Computed values

Crystal & Space group & Case & Functional & Remark & Result \\
\hline
LuNi$_{3}$Si$_{2}$ & #191 & +0.5% biaxial strain in the (0001) plane & r2SCAN & - & density of states within about 0.2 eV of the Fermi energy 0.599 states/eV per atom; energy difference ΔE with respect to the unstrained lattice 0.519 meV per atom; avg. in-plane stress (+ = tension) 1.514 GPa \\
Zr$_{3}$Ti$_{3}$Sn$_{2}$Si & #189 & - & r2SCAN & - & density of states within about 0.2 eV of the Fermi energy 0.515 states/eV per atom \\
FeRh$_{3}$Ni$_{3}$ & #107 & on the lattice of FeCo3Ni3 & HSE06 & - & density of states within about 0.2 eV of the Fermi energy 0.452 states/eV per atom; spin polarisation of the electronic states near the Fermi level -37.04 %; maximum site-projected spin moment 3.291 Bohr magnetons \\
SrRhO3 & P63/mmc & - & MS-B86bl & - & density of states within about 0.2 eV of the Fermi energy 0.455 states/eV per atom \\
V$_{2}$Ni$_{3}$Pd$_{3}$ & #69 & - & PBEsol & - & density of states within about 0.2 eV of the Fermi energy 1.157 states/eV per atom; spin polarisation of the electronic states near the Fermi level 93.53 %; shear modulus (VRH average) 100.0 GPa; VRH-averaged elastic modulus E 260.3 GPa; maximum site-projected spin moment 1.124 Bohr magnetons; Poisson's ratio (Hill) 0.301 \\
Ga$_{5}$Sn$_{2}$ & #12 & - & r2SCAN & - & density of states within about 0.2 eV of the Fermi energy 0.379 states/eV per atom \\
Cr3Rh7 & C2/m & on the lattice of Cr3Pt7 & r2SCAN & doubtful & density of states within about 0.2 eV of the Fermi energy 1.064 states/eV per atom; spin polarisation of the electronic states near the Fermi level 31.14 %; maximum site-projected spin moment 3.268 Bohr magnetons \\
LaCuP & #194 & - & r2SCAN & - & density of states within about 0.2 eV of the Fermi energy 0.712 states/eV per atom; shear modulus (VRH average) 68.11 GPa; VRH-averaged elastic modulus E 167.2 GPa; elastic constant C$_{11}$ 207.3 GPa; elastic constant C$_{12}$ 61.61 GPa; elastic constant C$_{13}$ 55.97 GPa \\
YRu$_{2}$NiGa$_{4}$ & #166 & - & r2SCAN & - & density of states within about 0.2 eV of the Fermi energy 0.495 states/eV per atom; shear modulus (VRH average) 56.78 GPa; VRH-averaged elastic modulus E 148.7 GPa; elastic constant C$_{11}$ 251.2 GPa; elastic constant C$_{12}$ 113.3 GPa; elastic constant C$_{13}$ 81.45 GPa \\
Hf$_{4}$Ga$_{2}$S & #12 & - & mBEEF & - & density of states within about 0.2 eV of the Fermi energy 0.587 states/eV per atom \\
O & #139 & at 4 GPa & optB88-vdW & - & density of states within about 0.2 eV of the Fermi energy 0.390 states/eV per atom; avg. Fermi velocity v$_{F}$ 5.521 10⁵ m/s \\
ScPt$_{5}$Sb & #123 & - & WC & - & density of states within about 0.2 eV of the Fermi energy 0.170 states/eV per atom \\
TiTaNbN3 & P3m1 & at 9 GPa & LDA & - & density of states within about 0.2 eV of the Fermi energy 0.427 states/eV per atom \\
CuPt-ordered In2AsSb & R3m & - & HSE06 & doubtful & density of states within about 0.2 eV of the Fermi energy 0.015 states/eV per atom \\
CuCrTe$_{2}$ & #166 & at 6 GPa & r2SCAN & doubtful: it relaxed to a cell whose proportions differ from the given one's by over 8% & density of states within about 0.2 eV of the Fermi energy 0.164 states/eV per atom; avg. Fermi velocity v$_{F}$ 3.277 10⁵ m/s; spin polarisation of the electronic states near the Fermi level 86.11 %; maximum site-projected spin moment 3.117 Bohr magnetons \\
Pd$_{3}$Cu$_{2}$AgIn$_{2}$ & #160 & on the lattice of Pd3Au2AgIn2 & HISS & - & density of states within about 0.2 eV of the Fermi energy 0.300 states/eV per atom \\